With r2SCAN meta-GGA, we obtain for Mo(Cr) Σ3 (111)/[1-10] symmetric tilt grain boundary, bcc Mo host with Cr at the boundary (substituted for the most compressed Mo atom, one solute atom per 0.69 nm² of grain boundary) (remark: this method missed its lab check) a segregation energy relative to a substitutional site in bulk Mo (negative = favorable segregation) of -0.66 eV.

Calculations on Co segregated to the coincidence interface between Mo(110) and N-terminated wurtzite AlN(000-1) (one impurity atom per 0.84 nm², near-coincidence match of 6:5 surface cells, in-plane rotation 19.5°, misfit accommodated by straining AlN 1.4% and -0.6%) with DFT (PBEsol) (remark: not checked against measurements; an idealized interface, with no sites tried inside the AlN) yield an E_seg at the most favorable segregation site, relative to a substitutional site in bulk Mo (negative if bound) of -0.44 eV.